First-principles data

formula & space group & functional & result \\
\hline
Na2Mn2O3 & P43212 & r²SCAN+U & stiffness coefficient c$_{11}$ 116 GPa; stiffness coefficient c$_{12}$ 51.5 GPa; stiffness coefficient c$_{13}$ 56.3 GPa; stiffness coefficient c$_{33}$ 97.0 GPa; stiffness coefficient c$_{44}$ 32.4 GPa; stiffness coefficient c$_{66}$ 16.1 GPa \\
tetragonal SrPdCuGa$_{2}$ & P4/nmm & DFT (r2SCAN) & stiffness coefficient c$_{11}$ 105 GPa; stiffness coefficient c$_{12}$ 30.2 GPa; stiffness coefficient c$_{13}$ 69.0 GPa; stiffness coefficient c$_{33}$ 99.8 GPa; stiffness coefficient c$_{44}$ 46.9 GPa; stiffness coefficient c$_{66}$ 16.7 GPa \\
YSb5O12 & R-3m & DFT (r2SCAN) & stiffness coefficient c$_{11}$ 230 GPa; stiffness coefficient c$_{12}$ 72.2 GPa; stiffness coefficient c$_{13}$ 52.3 GPa; stiffness coefficient c$_{33}$ 145 GPa; stiffness coefficient c$_{44}$ 47.9 GPa; stiffness coefficient c$_{14}$ -8.5 GPa \\
orthorhombic Ti$_{5}$VCo$_{6}$ & Immm & DFT (r2SCAN) & stiffness coefficient c$_{11}$ 287 GPa; stiffness coefficient c$_{12}$ 112 GPa; stiffness coefficient c$_{13}$ 103 GPa; stiffness coefficient c$_{22}$ 277 GPa; stiffness coefficient c$_{23}$ 116 GPa; stiffness coefficient c$_{33}$ 282 GPa \\
orthorhombic Ti$_{5}$Ir$_{6}$Cu & Immm & DFT (r2SCAN) & stiffness coefficient c$_{44}$ 103 GPa; stiffness coefficient c$_{55}$ 146 GPa; stiffness coefficient c$_{66}$ 90.6 GPa \\
Sc6P3TeS2 & C2/m & DFT (r2SCAN) & stiffness coefficient c$_{44}$ 87.7 GPa; stiffness coefficient c$_{55}$ 57.6 GPa; stiffness coefficient c$_{66}$ 52.4 GPa; stiffness coefficient c$_{15}$ 18.1 GPa; stiffness coefficient c$_{25}$ -7.1 GPa; stiffness coefficient c$_{35}$ -6.4 GPa \\
cubic Tm$_{3}$Ni$_{6}$Ga$_{2}$ & Im-3m & DFT (r2SCAN) & stiffness coefficient c$_{11}$ 179 GPa; stiffness coefficient c$_{12}$ 87.5 GPa; stiffness coefficient c$_{44}$ 77.9 GPa \\
half-Heusler ZrRhBi & - & DFT (r2SCAN) & stiffness coefficient c$_{11}$ 213 GPa; stiffness coefficient c$_{12}$ 94.7 GPa; stiffness coefficient c$_{44}$ 55.5 GPa \\
tetragonal NbNi$_{2}$Zn$_{3}$ & P4/mmm & DFT (r2SCAN) & stiffness coefficient c$_{11}$ 201 GPa; stiffness coefficient c$_{12}$ 145 GPa; stiffness coefficient c$_{13}$ 156 GPa; stiffness coefficient c$_{33}$ 172 GPa; stiffness coefficient c$_{44}$ 126 GPa; stiffness coefficient c$_{66}$ 88.0 GPa \\
monoclinic BaPtIn & C2/m & DFT (r2SCAN) & stiffness coefficient c$_{11}$ 45.9 GPa; stiffness coefficient c$_{12}$ 35.2 GPa; stiffness coefficient c$_{13}$ 16.4 GPa; stiffness coefficient c$_{22}$ 72.5 GPa; stiffness coefficient c$_{23}$ 25.7 GPa; stiffness coefficient c$_{33}$ 64.9 GPa \\
tetragonal Sr$_{2}$ScPd$_{4}$Sn$_{3}$ & P-4m2 & DFT (r2SCAN) & stiffness coefficient c$_{11}$ 114 GPa; stiffness coefficient c$_{12}$ 50.1 GPa; stiffness coefficient c$_{13}$ 71.7 GPa; stiffness coefficient c$_{33}$ 115 GPa; stiffness coefficient c$_{44}$ 19.0 GPa; stiffness coefficient c$_{66}$ 25.5 GPa \\
orthorhombic TaFeSi & Pnma & DFT (r2SCAN) & stiffness coefficient c$_{11}$ 352 GPa; stiffness coefficient c$_{12}$ 182 GPa; stiffness coefficient c$_{13}$ 94.9 GPa; stiffness coefficient c$_{22}$ 290 GPa; stiffness coefficient c$_{23}$ 133 GPa; stiffness coefficient c$_{33}$ 309 GPa \\